With PBEsol, we obtain for Ge2Si9C (P3m1, no. 156) (+0.8% biaxial strain in the (0001) plane) a cell parameter a of 3.780 Å, a lattice parameter c of 18.62 Å, a volumetric mass density of 2.954 g/cm^3, a mean nearest-neighbour distance of 2.261 Å, a distance from silicon to the closest atom in its first coordination shell of 1.922 Å and a distance from Si to its farthest first-shell neighbor of 2.427 Å.